Computed values

crystal & case & method & remark & result \\
\hline
oxygen impurity at the CSL Σ3 (111)[1$\bar{1}$0] symmetric tilt boundary in face-centred cubic iridium & one solute atom per 0.77 nm² & DFT (PBEsol) & only its sign in r2SCAN was checked against measurements & solute-induced change in the work of separation per solute atom in the Rice-Wang model, lowest-energy site on either fracture surface (negative = embrittling) -3.91 eV \\
interfacial Cl in the Cu(111)/N-TiN(111) coincidence interface (N-terminated TiN) & one solute atom per 0.66 nm², matched at 4:3 surface cells, rotated by 30°, TiN strained by -2.4% and -2.4% & DFT (PBEsol) & the same calculation in r2SCAN missed its lab check; an idealized interface, with no sites tried inside the TiN & Rice-Wang embrittlement energy per solute atom, signed negative for embrittlers and positive for cohesion enhancers, solute ending up on the Cu fracture surface -3.28 eV \\
silicon impurity at the CSL Σ3 (112)[1$\bar{1}$0] symmetric tilt boundary in face-centred cubic copper & one solute atom per 0.63 nm² & DFT (PBEsol) & only its sign in r2SCAN was checked against measurements & solute-induced change in the work of separation per solute atom in the Rice-Wang model, lowest-energy site on either fracture surface (negative = embrittling) -0.21 eV \\
Ta at the coincidence-site interface joining Mo(001) to TiN(001) & one solute atom per 0.79 nm², matched at 8:9 surface cells, rotated by 45°, TiN strained by -0.7% and -0.7% & r2SCAN meta-GGA & this method missed its lab check; an idealized interface, with no sites tried inside the TiN & effect of solute on work of separation, per solute atom, Rice-Wang (positive = cohesion-enhancing, negative = embrittling), TiN-side fracture surface carrying the solute 5.10 eV; change in work of separation per unit area, solute on the TiN fracture surface 1.03 J/m² \\